Calculated properties

| crystal | case | functional | remark | result |
|---|---|---|---|---|
| gaseous [Ag(OMe)]2 | - | PBE0-D3(BJ) | - | Ag-O distance (centre to ligand) 2.206 Å; intrinsic atomic orbital charge on the central Ag 0.68 e; Bader charge on the central Ag 0.63 e; distance between the two central atoms 2.876 Å |
| low-density a-InGaZnO4 (ρ = 5.53 g/cm³) | In atom (neighbours O at 2.11, 2.12, 2.13 and 2.26 Å; nearest metal In at 3.05 Å; 2.15 Å from the defect) with the most spin in its sphere at an O vacancy (charge +1; the missing O was bonded to 2 In and 1 Ga; nearest metals In at 1.9 Å, In at 2.2 Å, Ga at 2.9 Å, Ga at 3.2 Å and Zn at 3.2 Å) | HSE06 on r²SCAN geometries | not checked against measurements; a learned potential made the glass; this method's Ga and In couplings were 30 to 70% too small in two measured radicals; the isotropic part lacks core polarization; this form is never the stable one in HSE06 | isotropic ¹¹⁵In hyperfine coupling 2629 MHz; principal ¹¹⁵In hyperfine value (smallest in size) 2557 MHz; principal ¹¹⁵In hyperfine value (middle in size) 2560 MHz; principal ¹¹⁵In hyperfine value (largest in size) 2769 MHz |
| P_Se in a puckered SnSe single layer without substrate | - | rev-vdW-DF2 | - | most stable charge with Fermi level in mid gap -1 e |
| otherwise H-terminated 4H-SiC(000-1) | reaction SiH3* + H* → SiH2* + H2(g) (elimination from an adsorbed fragment; the group's H leaves with the other site's H) at two neighbouring top atoms (C-SiH3 and C-H), calculated in a cell of 0.98 square nanometers | r²SCAN+rVV10 | - | zero-point correction to the activation barrier -0.13 eV; zero-point correction to the reaction energy (to the separated products) -0.23 eV |
| amorphous In2O3 | In atom (bonded to 6 O; 2.89 Å from the defect) at interstitial H (charge -1; as H on metal; nearest metals In at 1.8 Å, In at 1.9 Å, In at 2.8 Å, In at 2.9 Å and In at 3.5 Å) | HSE06 on r²SCAN geometries | such values missed their lab check, which had only other elements; a learned potential made the glass; usually not the lowest form at this charge | quadrupole coupling C_Q of ¹¹⁵In 183 MHz |
| amorphous In-Ga-Zn oxide (In:Ga:Zn = 1:4:1) | Ga atom (bonded to 4 O; 3.18 Å from the defect) at an O vacancy (charge 0; the missing O was bonded to 1 In and 2 Ga; nearest metals In at 1.1 Å, Ga at 1.5 Å, Ga at 3.2 Å, Ga at 3.3 Å and Ga at 3.4 Å) | r²SCAN | such values missed their lab check; a learned potential made the glass; includes a lasting rearrangement of the glass | quadrupole coupling C_Q of ⁷¹Ga 22.0 MHz; field-gradient asymmetry η 0.38 |
| gaseous InClBr2⁺ | doublet, cation of: dibromochloroindium | ωB97X-D3(BJ) | - | harmonic wavenumber (mode 1 of 6 in ascending order) 56 cm-1; harmonic wavenumber (mode 2 of 6 in ascending order) 77 cm-1; harmonic wavenumber (mode 3 of 6 in ascending order) 126 cm-1; harmonic wavenumber (mode 4 of 6 in ascending order) 186 cm-1; harmonic wavenumber (mode 5 of 6 in ascending order) 263 cm-1; harmonic wavenumber (mode 6 of 6 in ascending order) 460 cm-1 |
| gaseous NFCl⁻ | triplet, in loosely held pieces, anion of: chlorofluoronitrogen | ωB97X-D3(BJ) | a ground state's spin is unsure | N-F distance 1.324 Å; N-Cl distance 3.063 Å; Cl-N-F angle 96 degrees |
| acetic acid adsorbed on bare monoclinic ZrO2(-111) | adsorbed without dissociation, 0.75/nm² | HSE06-D3//r²SCAN+rVV10 | at best metastable, as a reacted form is lower in r2SCAN+rVV10 | adsorption energy (negative if bound) -1.69 eV |
| diamond (carbon) | Bi_C, in the q = +1 charge state | r²SCAN | - | distance from Bi to C (the 4 nearest C) 1.93 Å; stretching force constant between Bi and C (the 4 nearest C) 32.9 eV/Å² |
| hydroxylated α-Al2O3(0001) slab carrying 15.3 bridging OH groups per square nanometer of surface | surface O atom (bonded to 2 Al, and to In of the adsorbate; accepting an H bond from O; level with the adsorbate-free surface's top heavy atom) beside the adsorbed product of the step O-H* + InMe3 → O-InMe2* + CH4, adsorbate coverage of 0.73 per nm² | PBEsol ΔSCF on r²SCAN+rVV10 geometries | its lab check passed, but had no case like this; the product may have lower forms | core-level O 1s binding energy (from the vacuum level of the adsorbate-free surface, calibrated to one measured line) 533.76 eV; core-level O 1s binding-energy shift (relative to the substrate's own line) -0.58 eV |
| amorphous In-Zn oxide (In:Zn = 1:1) | Zn atom (bonded to 4 O at 1.92 to 2.10 Å), defect-free, quenched sample 1 | HSE06 on r²SCAN geometries | such values missed their lab check; a learned potential made the glass | quadrupole coupling C_Q of ⁶⁷Zn -21.0 MHz |
| dissociative ionization of gas-phase GeH3(SiH3) by electron impact to give GeH2(SiH3)⁺ + H + 2e⁻ | - | CCSD(T)//ωB97X-D3(BJ) | not checked against measurements | thermochemical threshold energy at 0 K 11.00 eV |
| reaction [CrO2(OH)2](aq) ⇌ [CrO3(OH)]⁻(aq) + H⁺(aq) | - | LC-ωPBE-D3(BJ)/SMD//B3LYP-D4 with no outer waters and a literature proton hydration energy | the same calculation in ωB97M-V/SMD missed its lab check; the method's mean absolute error on like measurements is 4.1 log units | pKa at 25 °C -2.0 |
| amorphous ZrO2 on amorphous Al2O3 | Al atom (bonded to 3 O at 1.82 to 1.98 Å and 1 Al at 2.77 Å; 1.4 Å from the defect's centre; 2.9 Å into the amorphous Al2O3 from the interface) at an O vacancy (charge 0; 3.1 Å into the amorphous Al2O3 from the interface) in a stack | HSE | one small model of the interface; includes a wider rearrangement of the stack | intrinsic-atomic-orbital (IAO) charge of Al (ground state) 0.82 e |
| otherwise clean AlN(10-10) surface | reaction Cl* + H* → HCl(g) (recombinative desorption) at two bonded surface atoms (Al-Cl and N-H), cell cross-section 1.23 nm² parallel to the surface | RPBE//r²SCAN+rVV10 | not checked against measurements | reaction energy (to the separated products) 2.89 eV |